formula & case & method & remark & result \\
\hline
OH-terminated amorphous HfO$_2$ (6.7 OH nm⁻²) & reaction O-H* + HfCl4 → O-HfCl3* + HCl at a full inhibitor layer of trimethoxy(propyl)silane (bound by Si(nPr)(OMe)3 + H* → SiC5H13O2* + CH4O; 2.5 per nm²), less one molecule per cell,, 1.19 nm² supercell, gas pressure 10 Pa & transition-state theory on rev-vdW-DF2//r²SCAN+rVV10 & not checked against measurements; one patch of a glass that a learned potential made; with estimated vibrations & Arrhenius activation energy E$_a$ with the adsorbed state as initial state, T = 250 °C 0.73 eV; log k (base 10, k in s⁻¹) for the surface reaction from the adsorbed state at 250 °C 6.0; log10 k$_r$ (reverse reaction, k$_r$ in s⁻¹) at 250 °C 7.4; E$_a$ for desorption of the gaseous product (Arrhenius, 250 °C) 0.31 eV; base-10 logarithm of the product desorption rate constant in s⁻¹ at 250 °C 11.3; log10 of the reactive sticking probability at 250 °C 0.0 \\
bare (0001) face of ruthenium & reaction Ru(EtCp)2 → C14H17Ru* + H* (by C-H scission; Ru(EtCp)2 = bis(ethylcyclopentadienyl)ruthenium) at a full inhibitor layer of trimethylamine (bound by NMe3 → C3H8N* + ½ H2; 3.2 per nm²), 1.57 nm² supercell, gas pressure 10 Pa & transition-state theory on rev-vdW-DF2//r²SCAN+rVV10 & not checked against measurements; an unconfirmed saddle; with estimated vibrations & Arrhenius activation energy E$_a$ with the adsorbed state as initial state, T = 250 °C 0.97 eV; log k (base 10, k in s⁻¹) for the surface reaction from the adsorbed state at 250 °C 3.5; log10 k$_r$ (reverse reaction, k$_r$ in s⁻¹) at 250 °C 6.8; log10 of the reactive sticking probability at 250 °C -9.3 \\
bare (110) face of molybdenum & reaction Mo(NtBu)2(NMe2)2 → C12H29MoN4* + H* (by C-H scission; Mo(NtBu)2(NMe2)2 = bis(tert-butylimido)bis(dimethylamido)molybdenum), 1.54 nm² supercell, gas pressure 10 Pa & transition-state theory on optB88-vdW//r²SCAN+rVV10 & r2SCAN+rVV10 missed its lab check on sticking probabilities; a lower path may exist; with estimated vibrations & Arrhenius activation energy E$_a$ with the adsorbed state as initial state, T = 250 °C 0.77 eV; log k (base 10, k in s⁻¹) for the surface reaction from the adsorbed state at 250 °C 6.3; log10 k$_r$ (reverse reaction, k$_r$ in s⁻¹) at 250 °C -1.6; log10 of the reactive sticking probability at 250 °C 0.0 \\
OH-terminated amorphous SiO$_2$ (4.1 OH nm⁻²) & reaction Mo(CO)6 → Mo(CO)5* + CO at a full inhibitor layer of acetic acid (bound by AcOH + OH* → C2H3O2* + H2O; 3.4 per nm²), less one molecule per cell,, 1.45 nm² supercell, gas pressure 10 Pa & transition-state theory on r²SCAN+rVV10 & not checked against measurements; one patch of a glass that a learned potential made; the slab has a lower form; with estimated vibrations & Arrhenius activation energy E$_a$ with the adsorbed state as initial state, T = 250 °C 1.39 eV; log10 of the pre-exponential factor for the reaction from the adsorbed state in s⁻¹ at 250 °C 13.1; log k (base 10, k in s⁻¹) for the surface reaction from the adsorbed state at 250 °C -0.3; log10 k$_r$ (reverse reaction, k$_r$ in s⁻¹) at 250 °C 9.6; E$_a$ for desorption of the gaseous product (Arrhenius, 250 °C) 0.11 eV; base-10 logarithm of the Arrhenius A factor for release of the gaseous product from the surface, in s⁻¹, at 250 °C 13.5 \\
a-Si$_3$N$_4$ with 4.3 NH$_2$/nm² and 4.3 NH/nm² & reaction N-H* + Hf(NMe2)4 → N-Hf(NMe2)3* + HNMe2 (Hf(NMe2)4 = tetrakis(dimethylamido)hafnium) at a full inhibitor layer of 2,2,6,6-tetramethyl-3,5-heptanedione (enol) (bound by Hthd + NH2* → C11H19O2* + NH3; 1.7 per nm²), less one molecule per cell,, 1.16 nm² supercell, gas pressure 10 Pa & transition-state theory on rev-vdW-DF2//r²SCAN+rVV10 & not checked against measurements; its edge-sharing tetrahedra may be unusually reactive; one patch of a glass that a learned potential made; the reference layer relaxed to a lower form; the slab has a lower form; with estimated vibrations & Arrhenius activation energy E$_a$ with the adsorbed state as initial state, T = 250 °C 1.16 eV; log k (base 10, k in s⁻¹) for the surface reaction from the adsorbed state at 250 °C -3.8; log10 k$_r$ (reverse reaction, k$_r$ in s⁻¹) at 250 °C 4.2; log10 of the reactive sticking probability at 250 °C -15.0 \\
bare (111) face of copper & reaction CoCp2 → C10H9Co* + H* (by C-H scission; CoCp2 = bis(cyclopentadienyl)cobalt) at a full inhibitor layer of acetylacetone (enol) (bound by Hacac → C5H7O2* + ½ H2; 2.7 per nm²), 1.48 nm² supercell, gas pressure 10 Pa & transition-state theory on rev-vdW-DF2//r²SCAN+rVV10 & not checked against measurements; the inhibitors move aside, over an unknown barrier; with estimated vibrations & Arrhenius activation energy E$_a$ with the adsorbed state as initial state, T = 250 °C 1.54 eV; log k (base 10, k in s⁻¹) for the surface reaction from the adsorbed state at 250 °C -3.6; log10 k$_r$ (reverse reaction, k$_r$ in s⁻¹) at 250 °C 4.2; log10 of the reactive sticking probability at 250 °C -14.8 \\
bare (111) face of platinum & reaction Mo(NtBu)2(NMe2)2 → C12H29MoN4* + H* (by C-H scission; Mo(NtBu)2(NMe2)2 = bis(tert-butylimido)bis(dimethylamido)molybdenum), 1.07 nm² supercell, gas pressure 10 Pa & transition-state theory on optB88-vdW//r²SCAN+rVV10 & r2SCAN+rVV10 missed its lab check on sticking probabilities; its electronic state is in doubt; with estimated vibrations & Arrhenius activation energy E$_a$ with the adsorbed state as initial state, T = 250 °C 0.72 eV; log k (base 10, k in s⁻¹) for the surface reaction from the adsorbed state at 250 °C 6.1; log10 k$_r$ (reverse reaction, k$_r$ in s⁻¹) at 250 °C 2.0; log10 of the reactive sticking probability at 250 °C 0.0 \\
clean TiN (100) facet & reaction [C2H5O]* + MoOCl4 → Cl* + [C2H5O]MoOCl3 at a full inhibitor layer of ethanol (bound by EtOH → C2H5O* + ½ H2; 6.7 per nm²), 1.78 nm² supercell, gas pressure 10 Pa & transition-state theory on optB88-vdW//r²SCAN+rVV10 & not checked against measurements; each molecule is taken to wait as the bound ion; from a constrained structure, not a true saddle; the adsorbed precursor is ionized, so this holds only at about one per cell; with estimated vibrations & Arrhenius activation energy E$_a$ with the adsorbed state as initial state, T = 400 °C 2.22 eV; log k (base 10, k in s⁻¹) for the surface reaction from the adsorbed state at 400 °C -5.8 \\